Compound, Theory, Remark, Result
"GaP–Al0.4375Ga0.5625As0.125P0.875 heterointerface, strained to GaP (001)", HSE06 + SOC, -, conduction band offset (second layer relative to the first layer) -0.269 eV; valence band offset (first layer relative to the second layer) 0.143 eV; calculated band gap of the first layer 2.22 eV; calculated band gap of the second layer 2.09 eV
MnPt (101)/Zn2PN3 (100) interface, r²SCAN+rVV10, this method failed a lab check: work of separation, work of separation (WoS) 1.71 J/m^2